Computed values

formula & space group & case & method & remark & result \\
\hline
H-terminated Si(001)-(2×1) under +1.5% biaxial strain & - & reaction Si3H8(g) + H* → SiH3* + Si2H6(g) (exchange with a surface group; the molecule's Si atom gives one of its own H atoms to the leaving group, and takes the surface's) at a surface Si atom, 2.44 nm² simulation cell & ωB97M-V//r2SCAN+rVV10 with a CCSD(T) cluster correction & not checked against measurements & binding energy before reaction (negative if bound) -0.60 eV; ΔE_rxn from the separated reactants to the separated products -0.28 eV; reaction energy excluding product desorption (separated reactants to adsorbed products) -0.63 eV; desorption energy of the volatile product 0.35 eV \\
α-quartz SiO2(0001) with 9.7 geminal silanols per nm² & - & C atom (in C12H33HfN4; bonded to 3 H and C; C-C 1.53 Å; one of 3 alike) of reacted Hf(NEtMe)4 (turned into C12H33HfN4 (with H from the slab, on O)), coverage 0.70 per nm² & r2SCAN on r2SCAN+rVV10 geometries & other products may be lower & C Bader charge (ground state) 0.01 e; final-state Bader charge of C, including the core-hole charge -1.11 e; ΔN_Bader of the adsorbate (core-hole state minus ground state, overestimates charge transfer) 0.07 \\
Al4Ca & I4/mmm & aluminum–calcium divacancy & DFT-PBEsol & not checked against measurements & binding energy of the complex (positive means attraction) for Al vacancy and Ca vacancy 0.13 eV \\
(0001)-oriented β-Si3N4 with 6.0 NH2 and 6.0 NH surface species per nm² & - & band of the Mo-N stretch of NH2 bonded to Mo (one mode per cell) at the reacting site after the step N-MoF5* + NH3 → N-MoF4(NH2)* + HF (earlier: MoF6 binds at N-H and loses F as HF; one surface proton had also moved), slab model with a cell area of 1.5 nm² & r2SCAN+rVV10 & not checked against measurements; the product may have lower forms; less sure, as it couples to atoms that were held & out-of-plane IR intensity per cell 66 km/mol \\
gas-phase reaction GeH3(NEt2) → GeH4 + EtN=CHMe & - & - & CCSD(T)//PBE0-D3(BJ) & not checked against measurements & ΔH(298 K) of reaction 64.3 kJ/mol \\
the gas-phase ion-pair formation e⁻ + TaHCl4 → TaCl4⁺ + H⁻ + e⁻ & - & - & CCSD(T)//ωB97X-D3(BJ) & not checked against measurements & thermochemical onset at 0 K 8.90 eV \\
TiAlN2 & I4_1/amd & Pt diffusing by the vacancy mechanism, ordered alloy, substitutional on the N site, paired with a N vacancy & PBEsol on r2SCAN geometries & the same calculation in r2SCAN missed its lab check; diffusion in real samples may be far faster & activation energy of diffusion with equilibrium vacancies, referenced to N2 6.40 eV \\
the reaction CHCHCCH* → CHCCHC* + H* on Ir(211) & - & - & harmonic transition-state theory on optB88-vdW//rev-vdW-DF2 & the same calculation in rev-vdW-DF2 missed its lab check on barriers & log10 kf(200 °C) in s⁻¹ 6.8; log10 kf(300 °C) in s⁻¹ 8.0; log10 kf(400 °C) in s⁻¹ 8.9; common logarithm of the rate constant of the back reaction in s⁻¹ per site, at 300 °C and unit coverages 6.8 \\
asymmetric 52.2° grain boundary (5 -11 3)/(-5 -9 7) (Σ31) in fcc Al & - & - & PBEsol + Landauer transport & the same calculation in r2SCAN missed its lab check & resistance-area product 0.308 fΩ m²; electron reflection coefficient R (mean), (5 -11 3) side incidence 32.3 %; electron reflection coefficient R (mean), (-5 -9 7) side incidence 30.7 %; Landauer conductance per unit area 1.021 ×10¹⁵ S/m² \\
interfacial O at coincident Mo(110)/3C-SiC(111) (Si-terminated) & - & A = 0.84 nm² per solute, coincidence lattice of 6:5 surface meshes, azimuthal rotation 19.5°, SiC strained by 2.3% and 0.2% & DFT-r2SCAN & not checked against measurements; an idealized interface, with no sites tried inside the SiC; includes a transfer of charge that parted faces wouldn't have & free-surface segregation energy (interstitial, bulk Mo reference, solute on the SiC fracture face, negative = binding) -3.64 eV \\
free pair of neutral neon and germanium atoms & - & unrestricted formalism, lowest electronic state obtained & scalar-relativistic r2SCAN & - & S² expectation value at an internuclear distance of 0.45 Å 2.01; S² expectation value at an internuclear distance of 0.5 Å 2.01; S² expectation value at an internuclear distance of 0.6 Å 0.00; S² expectation value at an internuclear distance of 0.7 Å 2.08; S² expectation value at an internuclear distance of 0.8 Å 2.01; S² expectation value at an internuclear distance of 0.9 Å 2.01 \\
low-density amorphous structure of InGaZnO4 at 4.75 grams per cubic centimetre & - & Ga atom (bonded to 4 O; 3.27 Å from the defect) at an O vacancy (charge 0; the missing O was bonded to 1 In and 2 Ga; nearest metals In at 1.6 Å, Ga at 1.6 Å, Ga at 2.5 Å, Ga at 3.3 Å and Ga at 3.6 Å) & DFT-r2SCAN & not checked against measurements; a learned potential made the glass; includes a lasting rearrangement of the glass; with the core hole its sign may differ & ΔEB(Ga 1s, initial state) with respect to the pristine-film Ga average -0.36 eV; defect-induced initial-state shift in the Ga 1s binding energy of the same atom -0.35 eV \\
H-phase Ti2AlC & - & - & DFT-r2SCAN & not checked against measurements & fraction of the Fermi surface area on open sheets 86 %; closed electron pocket share of the Fermi surface area 14 % \\
Si3H8* → SiH3SiH2SiH2* + H* on the Mo/Si-terminated (110) surface of tetragonal MoSi2 & - & - & harmonic transition-state theory on rev-vdW-DF2 & this method missed its lab check on barriers; it probably has a faster way to split & log10 of the probability of reaction per surface impingement from the gas at 300 °C 0.0 \\
an isolated pair of neutral Mo and Te atoms & - & lowest electronic state found, head-on collision, by centre-of-mass energy & scalar-relativistic LDA & not checked against measurements & apsis of the collision at 1000 eV 0.705 Å; apsis of the collision at 3000 eV 0.506 Å \\
a 5-layer stack of WS2 in AbA BcB CaC BcB CaC stacking & - & sites lettered from the bottom, anions in capitals & HSE06-D3(BJ) on r2SCAN+rVV10 geometries & not checked against measurements & electrostatic potential difference (vacuum above minus vacuum below) -96.7 mV; perpendicular 2D polarization P⊥ (positive from bottom to top) -0.856 pC/m \\